Computed values

| compound | space group | theory | result |
|---|---|---|---|
| CrTiTaO6 | P42nm | r²SCAN+DMFT at 600 K with no U on the anions | photon energy at which an insulator's absorption reaches 5 per μm by DMFT 2.7 eV; solar absorptance of an insulator's 200 nm film by DMFT 16 %; absorption coefficient at 633 nm by DMFT 0.2 per μm; reflectance at 633 nm by DMFT 18 %; gap of the paramagnet in DMFT's optics 1.9 eV |
| CsCl-type PdCu | - | DFT (r2SCAN) | width of the hyperbolic range of photon energy 0.00 eV; chroma C* 3; lightness L* 82; redness a* 1; yellowness b* 3; least plasma energy over polarisations 6.04 eV |